Computed values

compound  symmetry  system  method  result
CaPd6Ag  No. 123  (101) surface plane  r²SCAN+rVV10  specific surface energy 1.61 J m-2
MgMo5Zn4Al10  I4/m  -  r2SCAN meta-GGA  ρ 5.80 g/cc; energy relative to the most stable decomposition products 30 meV atom⁻¹; cohesive energy (E_coh) 3.86 eV per atom; density of states at the Fermi level 0.07 per eV per atom
TlBi4V5W4O32  No. 1  -  HSE06 hybrid DFT  theoretical minimum direct band gap 2.51 eV; theoretical band gap in the presence of spin-orbit coupling 2.00 eV
Mn2Os3Si  No. 63  -  r2SCAN meta-GGA  ρ 14.98 g/cc; energy relative to the most stable decomposition products 6 meV atom⁻¹; cohesive energy (E_coh) 6.12 eV per atom; density of states at the Fermi level 0.33 per eV per atom